Computed values

PBEsol gives the (102) facet of CCr2PrSi2 (space group P4/mmm, #123) a work function Φ of 4.01 eV.

r²SCAN+rVV10 predicts that the (101) facet of PbTb5Te5 (space group C2/m, #12) has a work function Φ of 3.67 eV.